DFT results

compound & space group & system & functional & remark & result & experiment \\
\hline
S2Sn & #205 & (110)-oriented surface, 6.8 Å thick & HSE06 hybrid DFT & - & ionization potential (IP) 5.9 eV & S2Sn (P-3m1): ionisation energy = 6.44 eV (single crystal, 300 K, slight surface contamination, possible band bending, XPS) \\
AsGa & - & (110)-oriented surface, 8.1 Å thick & DFT (PBE) & - & calculated band gap E_g 1.1 eV & bulk AsGa (sphalerite, F-43m): band gap = 1.43 eV (at Γ) \\
beta-BeO & - & (110)-oriented surface, 8.2 Å thick & DFT (PBEsol) & doubtful: the cell's symmetry or starting geometry may have kept it from a lower structure & electron affinity 3.5 eV & BeO (P63mc): electron affinity = 1.5 eV \\
spinel MgGa2O4 & Fd-3m & Bi substituting for Mg, 1 in 4 & r2SCAN meta-GGA & doubtful: it includes the strain energy of another functional's geometry & energy of substitution 7.7 eV & - \\
Al3In2GaTe2Se4 & - & sheet & HSE06@PBE & - & calculated band gap E_g 2.6 eV & - \\
ordered Mg0.4Zn0.6O & #160 & aluminum incorporated on the zinc sublattice (site 2 of 3), 1 out of 9 & PET-OMat-S (machine-learned potential) & - & energy of substitution -2.6 eV & - \\
Pt2S6Sn & #162 & freestanding sheet, 2 layers thick & rVV10 & - & electron affinity 4.7 eV & - \\
CaF8MgSr2 & #139 & - & DFT (PBEsol) & - & ε_∞ (isotropic average) 2.300 & - \\